We ran optB88-vdW//rev-vdW-DF2 on CCCCC on Rh(211) (remark: the same calculation in rev-vdW-DF2 missed its lab check) and found that its ΔE$_f$ [CH$_4$(g)/H$_2$(g) reference] is 7.79 eV.

We ran RPBE//rev-vdW-DF2 on CO-precovered Ir(111) (5.6 CO per nm²) with adsorbed IrH(PF$_3$)$_3$ (supercell area of 1.61 nm²) (remark: the same calculation in rev-vdW-DF2 missed its lab check on clean surfaces) and found that its formation energy taking Ir(s), HF(g), PH$_3$(g) and H$_2$(g) as the reference states is -3.74 eV and its weakening of adsorption relative to the clean surface (positive if weaker) is 1.47 eV.

When CH3CHCH3 adsorbed on Co/Si-terminated CoSi(100) is calculated with rev-vdW-DF2 (remark: this method missed its lab check), the ΔE$_f$ [CH$_4$(g)/H$_2$(g) reference] is 1.31 eV.

When CCHOH on Ru(0001) is calculated with r2SCAN+rVV10//rev-vdW-DF2 (remark: the same calculation in rev-vdW-DF2 missed its lab check), the formation energy w.r.t. CH$_4$(g) + H$_2$O(g) + H$_2$(g) is 2.06 eV.

When one Cl atom replacing one O atom in amorphous Ga-Zn oxide (Ga:Zn atomic ratio 1:1) (O site, originally CN = 3 with r(O–Ga) = 1.84, 1.89 Å and r(O–Zn) = 1.91 Å, E$_C$ − E$_F$ = 0, w.r.t. ½Cl$_2$ and ½O$_2$) is calculated with DFT-HSE06 (remark: a learned potential made the glass; not checked against measurements; one site in one model), the formation energy in charge state +1 is 2.55 eV.

We ran HISS on interstitial H near the interface of amorphous Al2O3 on bixbyite In2O3(001) (4.9 Å into the amorphous Al2O3 from interface 2, bonded to 1 O at charge +1, bonded to 2 Al at charge -1, Fermi level at the VBM of bixbyite In2O3, against H2 molecules) (remark: one site in one model; not checked against measurements) and found that its defect formation energy in charge state +1 is -3.83 eV, its defect formation energy in charge state 0 is 2.41 eV and its defect formation energy in charge state -1 is 5.53 eV.

When a single N-for-O substitution in a low-density model of amorphous InGaZnO$_4$ at 4.75 g/cm³ (O site, originally CN = 3 with r(O–Ga) = 1.83, 1.85 Å and r(O–Zn) = 1.90 Å, E$_C$ − E$_F$ = 0, w.r.t. ½N$_2$ and ½O$_2$) is calculated with DD-PBE0 (remark: a learned potential made the glass; not checked against measurements, and a related check on crystals missed; one site in one model; includes a lasting rearrangement of the glass), the formation energy in charge state +1 is 6.90 eV.

We ran r2SCAN+rVV10//rev-vdW-DF2 on CH$_3$C(C)O on Co(0001) (remark: the same calculation in rev-vdW-DF2 missed its lab check) and found that its formation energy w.r.t. CH$_4$(g) + H$_2$O(g) + H$_2$(g) is 3.92 eV.

When surface-bound COH on aluminum-terminated Al$_3$Ti(110) is calculated with RPBE//rev-vdW-DF2 (remark: the same calculation in rev-vdW-DF2 missed its lab check), the formation energy w.r.t. CH$_4$(g) + H$_2$O(g) + H$_2$(g) is 2.73 eV.

When Ru(Me-amd)(CO) adsorbed on Ru/Si-terminated CsCl-type RuSi(110) (Me-amd: N,N'-dimethylacetamidinate) is calculated with optB88-vdW//rev-vdW-DF2 (remark: the same calculation in rev-vdW-DF2 missed its lab check), the ΔE$_f$ (vs. Ru(s), CH$_4$(g), NH$_3$(g), H$_2$O(g), H$_2$(g)) is 4.80 eV.

We ran rev-vdW-DF2 on O_ad on the Si-terminated (112) facet of tetragonal MoSi$_2$ (remark: this method missed its lab check) and found that its ΔE$_f$ [H$_2$O(g)/H$_2$(g) reference] is -0.89 eV.

We ran rev-vdW-DF2 on Si-terminated IrSi(011) slab (axes b < a < c) carrying adsorbed B2 (remark: this method missed its lab check) and found that its ΔE$_f$ [BH$_3$(g)/H$_2$(g) reference] is -1.22 eV.

We ran r2SCAN+rVV10//rev-vdW-DF2 on cyclo[CH2CH2CH2CH2CH] adsorbed on Mo(111) (remark: the same calculation in rev-vdW-DF2 missed its lab check) and found that its ΔE$_f$ [CH$_4$(g)/H$_2$(g) reference] is 3.44 eV.

We ran HSE06 (relaxed in HSE06) on one Cl atom replacing one O atom in amorphous In-Ga oxide (In:Ga atomic ratio 1:5) (O site, originally CN = 3 with r(O–Ga) = 1.87, 1.89 Å and r(O–In) = 2.13 Å, E$_C$ − E$_F$ = 0, w.r.t. ½Cl$_2$ and ½O$_2$) (remark: a learned potential made the glass; not checked against measurements; one site in one model; includes a lasting rearrangement of the glass) and found that its formation energy in charge state +1 is 2.38 eV and its formation energy in charge state -1 is 3.01 eV.

When Ti(N(CH3)2)2Cp adsorbed on Al-terminated γ-TiAl(110) is calculated with optB88-vdW//rev-vdW-DF2 (remark: the same calculation in rev-vdW-DF2 missed its lab check), the formation energy taking Ti(s), CH$_4$(g), NH$_3$(g) and H$_2$(g) as the reference states is 5.52 eV.

When Al(Me-amd)Cl adsorbed on Al/Rh-terminated RhAl(110) (Me-amd: N,N'-dimethylacetamidinate) is calculated with optB88-vdW//rev-vdW-DF2 (remark: the same calculation in rev-vdW-DF2 missed its lab check), the ΔE$_f$ (vs. Al(s), CH$_4$(g), NH$_3$(g), HCl(g), H$_2$(g)) is -0.09 eV.

We ran DFT-HSE06 on oxygen vacancy near the a-Al$_2$O$_3$/a-InGaZnO$_4$ interface (2.0 Å deep in a-Al$_2$O$_3$ from interface 2, bonded to 2 Al, for E$_F$ at the valence band edge of a-InGaZnO$_4$ and O$_2$ molecules as the reservoir) (remark: one site in one model; not checked against measurements) and found that its defect formation energy in charge state +1 is 2.96 eV and its defect formation energy in charge state 0 is 5.84 eV.

When Hf(N(CH3)2)Cp adsorbed on Si-terminated HfSi(210) (axes b < c < a) is calculated with rev-vdW-DF2 (remark: this method missed its lab check), the formation energy taking Hf(s), CH$_4$(g), NH$_3$(g) and H$_2$(g) as the reference states is 4.35 eV.

We ran DFT-HSE06 on interstitial Cl in amorphous In-Ga-Zn-O with an In:Ga:Zn atomic ratio of 2:3:1 (at a site where it rests at charge -1 as a chloride ion, with Cl bonded to In at 2.62 Å, Ga at 2.66 Å, In at 2.69 Å, In at 2.72 Å, Fermi level at the conduction band minimum, against ½Cl2) (remark: a learned potential made the glass; not checked against measurements; one site in one model) and found that its formation energy in charge state -1 is -0.95 eV.

When Si-terminated PtSi(011) slab (axes b < a < c) carrying adsorbed SiClN(CH$_3$)$_2$ is calculated with rev-vdW-DF2 (remark: this method missed its lab check), the formation energy, gas references CH$_4$, NH$_3$, SiH$_4$, HCl and H$_2$ is -0.78 eV.

When NiCp adsorbed on Al/Ni-terminated NiAl(110) precovered with 0.6 Ni(Cp) per nm² (supercell area of 1.64 nm²) is calculated with optB88-vdW//rev-vdW-DF2 (remark: the same calculation in rev-vdW-DF2 missed its lab check on clean surfaces), the formation energy w.r.t. Ni(s) + CH$_4$(g) + H$_2$(g) is 4.98 eV.

When an interstitial H2 molecule in amorphous In-Zn oxide (In:Zn = 1:3) (mean over sites beside voids, Fermi level at the conduction band minimum, against H2 gas) is calculated with HSE06 (relaxed in HSE06) (remark: a learned potential made the glass; not checked against measurements), the formation energy of molecular H$_2$ (q = 0) is 0.45 eV.

We ran HISS on N_O in amorphous In-Ga-Zn-O (In:Ga:Zn = 4:2:3) (O site, bond lengths before defect formation: 1.80 Å to Ga, 1.89 Å to Zn, 2.14 Å to In, ε$_F$ at CBM, vs. ½N$_2$ and ½O$_2$) (remark: a learned potential made the glass; not checked against measurements, and a related check on crystals missed; a single hole may be bound too weakly; one site in one model) and found that its formation energy in charge state 0 is 5.02 eV.

We ran HSE06 (relaxed in HSE06) on an interstitial O2 molecule in amorphous In-Ga-Zn oxide (In:Ga:Zn = 10:1:1) (at a site beside a void where it rests at charge 0 as a triplet O2 molecule, with O bonded to no metal, and O bonded to In at 2.43 Å, Fermi level at the conduction band minimum, against O2 gas) (remark: a learned potential made the glass; not checked against measurements, and a related check on crystals missed; without dispersion; one site in one model) and found that its formation energy in charge state 0 is 1.60 eV, its formation energy in charge state -1 is 1.05 eV and its formation energy in charge state -2 is 0.84 eV.